Simulation summary

orthorhombic silicon diarsenide [Pbam], atomically thin sheet, 3 layers by HSE06+D3 → mean distance to the nearest neighbour 2.374 Å, height between the outermost atoms 21.07 Å, mean spacing of the layers 7.539 Å
α-CsReO4 [I41/amd], (001) surface, 14.7 Å film by DFT (r2SCAN) → mean distance to the nearest neighbour 1.964 Å, distance between the film's outermost nuclei 12.96 Å, shortest distance between two atoms 1.738 Å
CdPbI4 [C2/m], atomically thin sheet, 2 layers by HSE06+D3 → mean distance to the nearest neighbour 3.056 Å, height between the outermost atoms 10.80 Å, mean spacing of the layers 7.158 Å
ordered In0.8Ga0.2As0.2Sb0.8(100) surface [I-4m2], 6.7 Å film by DFT (r2SCAN) → mean distance to the nearest neighbour 2.734 Å, distance between the film's outermost nuclei 5.199 Å, shortest distance between two atoms 2.643 Å
Ti2VMo2 [R-3m], (0001) surface, 9.0 Å film by DFT (r2SCAN) → mean distance to the nearest neighbour 2.561 Å, distance between the film's outermost nuclei 7.766 Å, shortest distance between two atoms 2.515 Å
ordered In0.25Ga0.75P0.5As0.5(010) surface [Cm], 6.0 Å film by DFT (r2SCAN) → mean distance to the nearest neighbour 2.386 Å, distance between the film's outermost nuclei 4.508 Å, shortest distance between two atoms 2.315 Å
VAl2O5(001) surface [Cmcm], 4.8 Å film by DFT (r2SCAN) → mean distance to the nearest neighbour 1.762 Å, distance between the film's outermost nuclei 3.539 Å, shortest distance between two atoms 1.716 Å
Cu2PuSi2(100) surface [I4/mmm], 7.9 Å film by DFT (PBEsol) (remark: not the ground state) → mean distance to the nearest neighbour 2.464 Å, distance between the film's outermost nuclei 6.091 Å, shortest distance between two atoms 2.317 Å
ordered Hg0.4Zn0.6Te(100) surface [I-4m2], 6.6 Å film by DFT (PBEsol) → mean distance to the nearest neighbour 2.654 Å, distance between the film's outermost nuclei 4.993 Å, shortest distance between two atoms 2.589 Å
CaAs2(010) surface [Pnma], 9.4 Å film by DFT (r2SCAN) → mean distance to the nearest neighbour 2.619 Å, distance between the film's outermost nuclei 7.930 Å, shortest distance between two atoms 2.420 Å
Ga2ZnIr3(110) surface [P4/mmm], 6.4 Å film by DFT (r2SCAN) → mean distance to the nearest neighbour 2.554 Å, distance between the film's outermost nuclei 4.541 Å, shortest distance between two atoms 2.498 Å
SnAuSb(001) surface [Pbca], 19.7 Å film by DFT (r2SCAN) → mean distance to the nearest neighbour 2.717 Å, distance between the film's outermost nuclei 17.82 Å, shortest distance between two atoms 2.700 Å